Computed values

* SrMgIn$_3$ intermetallic in I$\bar{4}$m2, (100)-oriented surface, slab thickness = 7.0 Å: SCAN+rVV10 electron work function 3.89 eV
* HfZr2TiN4 in P3m1, (11-20) surface, 6.2 Å film: MS1 electron work function 3.72 eV
* PtPd$_3$ intermetallic in I4/mmm, (100)-oriented surface, slab thickness = 5.8 Å: PBEsol electron work function 5.33 eV
* YPt$_2$In intermetallic, (010) surface slab, ca. 9 Å thick, in the ordered crystal's own setting: HSE06 electron work function 4.13 eV